## Li6CuB4O10 [P1], neutral antisite Cu on the B sublattice (site 2 of 4), 42-atom cell, chemical potentials of the pure elements
DFT (PBEsol) results
remark: doubtful
defect formation energy: 6.29 eV

## AlZn7 [C2/m], neutral zinc vacancy (V_Zn) (next to 4 Al and 8 Zn), 32-atom host supercell, Al-rich regime
PET-OMat-S (machine-learned potential) results
defect formation energy: 0.37 eV